DFT results

tetragonal InGaSb₂ (indium gallium antimonide) in P4̄m2, [110], [001] shear strain component = +1.8% by PBEsol → strain energy 0.897 meV per atom, τ_shear 0.517 GPa